Simulation summary

Task: estimate the HSE06 result for Sr3AsBr3 (Pm-3m) (remark: doubtful: it includes the strain energy of another functional's geometry).
Answer: formation energy -2.05 eV/atom